We ran DFT (r2SCAN) on Co5NiAl6 (space group Cmmm) and found that its ΔHf is -0.6 eV atom⁻¹.

When AlGaNi2CoFeZr2 (space group Pmm2) is calculated with DFT (r2SCAN), the ΔHf is -0.5 eV atom⁻¹.

We ran DFT (PBEsol) on CsLuCdTe3 (space group Cmcm) and found that its ΔHf is -1.0 eV atom⁻¹.

When Zn6FeIr (space group Pmm2) is calculated with hybrid DFT (HSE06) (remark: not the ground state), the ΔHf is -0.1 eV atom⁻¹.

We ran MACE-MPA-0 (machine-learned potential) on ordered PbSnSe0.5Te1.5 (space group C2/m) and found that its ΔHf is -0.4 eV atom⁻¹.

We ran PET-OMat-S (machine-learned potential) on Ga2CuRh4Mn (space group P4/mmm) and found that its ΔHf is -0.5 eV atom⁻¹.

We ran SCAN+rVV10 on Pb3Mg3Se2Te4 (space group Cm) (remark: doubtful: it includes the strain energy of another functional's geometry) and found that its ΔHf is -0.6 eV atom⁻¹.

We ran vdW-DF-C09 on Pt2Se3 (space group R-3m) (remark: doubtful: it includes the strain energy of another functional's geometry) and found that its ΔHf is -0.3 eV atom⁻¹.

We ran SCAN on GaNiPdMn (space group I-4m2) (remark: doubtful: it includes the strain energy of another functional's geometry) and found that its ΔHf is -0.5 eV atom⁻¹.

When SrAg2S2 (space group P-3m1) is calculated with DFT (r2SCAN), the ΔHf is -1.1 eV atom⁻¹.

We ran DFT (r2SCAN) on CdGa2AsPO7 (space group R3) and found that its ΔHf is -1.7 eV atom⁻¹.

We ran PET-OMat-S (machine-learned potential) on NiRh2Lu (space group P4/mmm) and found that its ΔHf is -0.5 eV atom⁻¹.

When Ba2Sc2O5 (space group C2/m) is calculated with SCAN (remark: doubtful: it includes the strain energy of another functional's geometry), the ΔHf is -3.4 eV atom⁻¹.

When CuPdPt2Sc4 (space group R-3m) is calculated with DFT (r2SCAN), the ΔHf is -1.0 eV atom⁻¹.

We ran MACE-MPA-0 (machine-learned potential) on Al3Mn5 (space group I4/mcm) and found that its ΔHf is -0.1 eV atom⁻¹.

When C4H6N4O3Se2 (space group P-1) is calculated with HSE06+D3(BJ), the ΔHf is -0.1 eV atom⁻¹.

We ran DFT (PBEsol) on AlMn3Ta2 (space group Cmmm) and found that its ΔHf is -0.3 eV atom⁻¹.

We ran r2SCAN+D3(BJ)-ATM on Hf4Pd3Au (space group Pm) and found that its ΔHf is -0.6 eV atom⁻¹.

We ran rev-vdW-DF2 on ordered MoS0.4Se0.8Te0.8 (space group P3m1) and found that its ΔHf is -0.4 eV atom⁻¹.

When SnTaHfSe6 (space group Cm) is calculated with HSE06+D3(BJ) (remark: doubtful: it includes the strain energy of another functional's geometry), the ΔHf is -0.9 eV atom⁻¹.

When GaAl3P3As (space group P3m1) is calculated with MACE-MPA-0 (machine-learned potential), the ΔHf is -0.5 eV atom⁻¹.

When MgTl2Se4 (space group P-42m) is calculated with DFT (r2SCAN), the ΔHf is -0.6 eV atom⁻¹.

When RuAg2Co2 (space group I4mm) is calculated with PET-OMat-S (machine-learned potential), the ΔHf is 0.3 eV atom⁻¹.

When PbCaRb2Br6 (space group Fm-3m) is calculated with DFT (r2SCAN), the ΔHf is -1.9 eV atom⁻¹.